formula; case; functional; remark; result
CH3 on the Si-terminated PtSi(011) surface (axes b < a < c) with a precoverage of 17.7 Pt per nm²; in-plane cell area 1.58 nm²; rev-vdW-DF2; this method missed its lab check on clean surfaces; "adsorption energy E_ads (negative = bound) -2.20 eV; change in E_ads with respect to the pristine surface (positive = less strongly bound) 0.83 eV"
acetylacetone (enol) adsorbed on bare Ge(111), with adatoms and rest atoms (2×2); intact molecule, surface coverage 0.60 nm^-2; ωB97M-V//r²SCAN+rVV10; the same calculation in r2SCAN+rVV10 missed its lab check; adsorption energy (negative if bound) -0.86 eV
GeH4 adsorbed on a free monolayer of WS2; coverage 0.72 per nm², intact; rev-vdW-DF2//r²SCAN+rVV10; not checked against measurements; adsorption energy (negative if bound) -0.19 eV
ScI3 on the Al/Sc-terminated Al3Sc(111) surface at an initial Sc adatom coverage of 10.3 nm⁻²; in-plane cell area 1.16 nm²; optB88-vdW//rev-vdW-DF2; "the same calculation in rev-vdW-DF2 missed its lab check on clean surfaces; an adsorbed state may be short-lived; it may split as it lands"; "adsorption energy E_ads (negative = bound) -4.48 eV; change in E_ads with respect to the pristine surface (positive = less strongly bound) -0.83 eV"
O3 adsorbed on Rh(211) precovered with 7.5 O per nm²; 1.07 nm² cell; RPBE//rev-vdW-DF2; "the same calculation in rev-vdW-DF2 missed its lab check on clean surfaces; a stray imaginary mode, so a lower structure may lie near; an adsorbed state may be short-lived; it may split as it lands"; "adsorption energy E_ads (negative = bound) -0.93 eV; change in E_ads with respect to the pristine surface (positive = less strongly bound) 1.44 eV"
Ru(C2H5)Cp(CO)2 adsorbed on Ru(10-15) precovered with 8.9 O per nm²; in-plane cell area 1.69 nm²; r²SCAN+rVV10//rev-vdW-DF2; "the same calculation in rev-vdW-DF2 missed its lab check on clean surfaces; the layer rearranges into a higher form than its reference, and a lower one may exist; the layer has a lower arrangement that the search missed; the search may have missed a lower arrangement of the layer"; adsorption energy E_ads (negative = bound) -2.13 eV
N2H4(ads) on Mo(110) with an initial EtCp coverage of 2.3 per nm²; in-plane cell area 1.75 nm²; r²SCAN+rVV10//rev-vdW-DF2; the same calculation in rev-vdW-DF2 missed its lab check on clean surfaces; adsorption energy E_ads (negative = bound) -1.13 eV
H2 adsorbed on the I-precovered (3.3 nm⁻²), Al/Co-terminated CoAl(110) surface; in-plane cell area 0.91 nm²; rev-vdW-DF2; "this method missed its lab check on clean surfaces; an adsorbed state may be short-lived; only a state on top of the layer, and a chemisorbed one may have been missed; it may split as it lands"; adsorption energy E_ads (negative = bound) -0.06 eV
atomic F adsorbed on Ru/Si-terminated CsCl-type RuSi(110) precovered with 10.3 F per nm²; in-plane cell area 0.97 nm²; RPBE//rev-vdW-DF2; "the same calculation in rev-vdW-DF2 missed its lab check on clean surfaces; the surface itself rearranges; the layer rearranges into a lower form than its reference; an adsorbed state may be short-lived; the search may have missed a lower arrangement of the layer; may include a further rebuilding of the surface; the layer is metastable"; "adsorption energy E_ads (negative = bound) -3.72 eV; change in E_ads with respect to the pristine surface (positive = less strongly bound) 0.59 eV"
SiMe3(NHSiMe3) adsorbed on bare TiN(111), ending in Ti; intact molecule, surface coverage 0.68 nm^-2; rev-vdW-DF2; "the same calculation in r2SCAN+rVV10 missed its lab check; at best metastable, as a reacted form is lower in r2SCAN+rVV10"; adsorption energy (negative if bound) -1.03 eV
WCl5 on clean AlN(10-10); intact molecule, surface coverage 1.08 nm^-2; rev-vdW-DF2//r²SCAN+rVV10; "not checked against measurements; at best metastable, as a reacted form is lower in r2SCAN+rVV10"; adsorption energy (negative if bound) -5.28 eV
ZrCp(NMe2)3 adsorbed on bare θ-TaN(0001), ending in Ta; intact molecule, surface coverage 1.12 nm^-2; r²SCAN+rVV10; "this method missed its lab check; partly dissociated, with a bond stretched by over 18%; the surface is metastable, as it has a lower form; at best metastable, as a reacted form is lower in r2SCAN+rVV10"; adsorption energy (negative if bound) -5.47 eV